formula	symmetry	method	strong-absorption edge at α = 10 × 10⁴ cm⁻¹ [eV]	R at 589 nm [%]	index of refraction at 589 nm	extinction coefficient at 589 nm	index of refraction at 193 nm	extinction coefficient at 193 nm
YGaN2	P-3m1	r2SCAN	2.072	28.75	3.231	0.487	2.382	1.517